Computed values

According to r²SCAN, an AlVO₃(100) slab in No. 11 (9.8 Å thick) (remark: not the ground state) has a valence band maximum below the vacuum level of 4.95 eV.